## monoclinic (P21/c) HfO2 with Ca on 3.12% of the cation sites and compensating vacancies on 1.56% of the O sites, clamped to the polar phase's (001) plane at +2% biaxial strain, in its own lowest orientation, one quasi-random Hf31CaO63 cell
PBEsol results
remark: not checked against measurements
energy relative to the polar orthorhombic Pca2_1 film: -85.2 meV per formula unit